With r2SCAN+U shifted to the HSE06 gap, we obtain for ZnNi$_{2}$AsO$_{6}$ (space group P1, triclinic) a n(0) of 2.33, an electronic contribution to the dielectric constant of 5.45, a n at 589 nm of 2.80, a long-wavelength birefringence of 0.429, a Δn(589 nm) of 0.975 and a threshold energy for direct absorption of 1 per micrometer of 2.19 eV. With r2SCAN+U+rVV10, we obtain for CsBiVCl$_{6}$ (space group P312, trigonal) a magnetic moment per atom of 0.3 μ_B/atom. With DFT-r2SCAN, we obtain for Cs$_{3}$AgSi$_{4}$ (space group Pmmn, orthorhombic) a m*$_{h}$,∥c of 0.20 m0, an a-axis hole effective mass of 1.7 m0 and a hole effective mass along the b axis of 36 m0. Calculations on MoMnFe$_{2}$ (space group F-43m, cubic) with DFT-r2SCAN yield a C$_{abs}$/V of a small sphere in water (400–700 nm) of 8.8 μm²/μm³ and a C$_{abs}$/V of a small sphere in water (700–1350 nm) of 3.5 μm²/μm³.